First-principles data

* BaSr2Sc2O6 (space group I4/mmm): SCAN+rVV10 electron band mass 1.05 mₑ
* BaB2VO6 (space group R-3), Zn substituting for B, 1 in 8: DFT-r2SCAN total magnetization of the cell 3 μB, highest spin magnetic moment among all atomic sites 0.928 μB
* Ag$_{3}$NbSe$_{2}$Te$_{2}$ (space group Cmm2): DFT-HSE06 calculated largest gap near E$_{F}$ 1.752 eV, calculated occupied-unoccupied gap 1.752 eV
* NiO$_{2}$Te (space group P1), neutral V$_\text{Ni}$ defect (site 4 of 4), 32-site supercell, all Δμ = 0 relative to the elemental phases: DFT-PBEsol energy of formation 0.22 eV
* CoGa$_{3}$Ni$_{2}$ (space group P4/mmm), Fe$_\text{Co}$ defect, substitution level 1/4: DFT-r2SCAN substitution energy E$_{sub}$ 0.57 eV
* As$_{2}$Ir$_{2}$Sr (space group I4/mmm), Sn$_\text{As}$ defect, substitution level 1/10: PET-MAD-S 1.6 (machine-learned potential) substitution energy E$_{sub}$ 0.47 eV
* Au$_{4}$InSb$_{2}$Sn (space group I4/mmm), Cd$_\text{Au}$ defect (next to 2 In, 2 Sb and 2 Sn), substitution level 1/16: DFT-r2SCAN average DOS within approximately ±0.4 eV of the Fermi level 0.444 states/eV per atom
* ordered Sn$_{0.25}$Si$_{0.25}$Ge$_{0.5}$ (space group P3m1), Bi$_\text{Sn}$ defect (site 1 of 4), substitution level 1/12: SevenNet-0 (machine-learned potential) substitution energy E$_{sub}$ 0.44 eV